Computed values

compound  symmetry  system  functional  remark  surface energy per unit area [J/m^2]  experiment
MgGaN  P4/nmm  (100) surface, 6.3 Å film  DFT-PBEsol  -  1.4  -
greenockite (CdS)  -  (10-10) surface plane, 3.6 Å thin film  PET-MAD-S 1.6 (machine-learned potential)  -  0.3  -
CoMn  R-3m  (10-10) surface, 3.5 Å film  MEAM (force field)  -  1.7  -
IrCoCdSi  P4mm  (110) surface, 6.0 Å film  optB88-vdW  doubtful: it includes the strain energy of another functional's geometry  1.8  -
Ga3PAs2 (010)  #44  5.9 Å thin film  DFT (r2SCAN)  -  0.8  -
zinc-blende GaP  F-43m  (110) surface, 17.3 Å film  DFT-PBE  -  0.7  surface energy = 1.9 J/m² (zinc-blende, (110) face)
CoAu (110)  #123  7.8 Å thin film  PET-OMat-S (machine-learned potential)  -  1.3  -
ferroelectric NaNO2 (100)  -  8.9 Å thin film  PET-OMat-S+D3(BJ) (machine-learned potential)  -  0.3  -
MgZr2TiBi2 (100)  #71  6.3 Å thin film  PET-OMat-S (machine-learned potential)  doubtful: the cell's symmetry or starting geometry may have kept it from a lower structure  0.9  -
SrCaTi2O6 (100)  #121  10.9 Å thin film  DFT (r2SCAN)  -  1.1  -
ordered Sc0.5Ga0.5N (10-10)  #166  3.6 Å thin film  PET-OMAD-S+D3(BJ) (machine-learned potential)  -  2.3  -
Nb  Im-3m  (110) surface, 9.3 Å film  WC  doubtful: it includes the strain energy of another functional's geometry  2.3  Nb (Im-3m): mean surface energy = 2.21 J/m² (at melting point, in vacuum, zero creep)
HfZrN (010)  #65  3.8 Å thin film  PET-MAD-S 1.6 (machine-learned potential)  -  2.2  -
Al3As2Sb (010)  #44  6.2 Å thin film  DFT-PBEsol  -  0.8  -
Ti5VC6 (010)  #12  4.5 Å thin film  DFT (r2SCAN)  doubtful: it includes the strain energy of another functional's geometry  3.9  -
VBGe2 (11-20)  #156  3.6 Å thin film  PET-MAD-S 1.6 (machine-learned potential)  -  0.6  -
chalcopyrite CuInSe2  I-42d  (110) surface, 8.3 Å film  DFT-PBEsol  doubtful: it includes the strain energy of another functional's geometry  0.4  -
galena (PbS)  #225  (001) surface plane, 12.0 Å thin film  PET-OMat-S (machine-learned potential)  -  0.1  -
Pd3Li (111)  #221  4.5 Å thin film  PET-OMat-S (machine-learned potential)  -  1.2  -
AgAl5  C2/m  (100) surface, 14.1 Å film  DFT-PBE  -  0.8  -
rhombohedral Sb (0001)  -  14.7 Å thin film  PET-MAD-S 1.6 (machine-learned potential)  -  0.2  -
rutile TiO2 (100)  #136  9.2 Å thin film  DFT-PBE  doubtful: it includes the strain energy of another functional's geometry  0.6  TiO2 (rutile, P42/mnm): mean surface energy = 2.2 J/m² (anhydrous surface)
rhombohedral GeTe (11-20)  -  16.6 Å thin film  DFT-PBE  doubtful: it includes the strain energy of another functional's geometry  0.2  -
ilmenite CdTiO3 (10-11)  #148  13.0 Å thin film  MACE-MPA-0+D3(BJ) (machine-learned potential)  -  1.3  -
ThCr2Si2-type BaRu2As2 (101)  -  3.9 Å thin film  DFT (r2SCAN)  doubtful: it includes the strain energy of another functional's geometry  1.3  -
B2NP (11-20)  #160  10.2 Å thin film  MACE-MPA-0 (machine-learned potential)  -  0.6  -
ordered Sn0.5Ge0.5O2 (001)  #88  5.4 Å thin film  MS2  doubtful: it includes the strain energy of another functional's geometry  0.9  -
YSc2N3 (110)  #139  9.3 Å thin film  DFT-PBEsol  -  1.1  -
In2GaPAs2 (11-20)  #156  4.2 Å thin film  DFT (LDA)  doubtful: it includes the strain energy of another functional's geometry  0.6  -
SiC (10-10)  #194  10.0 Å thin film  MACE-MPA-0 (machine-learned potential)  -  1.6  SiC (phase not stated): mean surface energy = 2.8 J/m² (ceramic)
Hf2NbTi2C5 (010)  #44  6.7 Å thin film  DFT (r2SCAN)  doubtful: it includes the strain energy of another functional's geometry  1.7  -
ReGe2 (100)  #12  12.0 Å thin film  DFT-PBEsol  -  1.8  -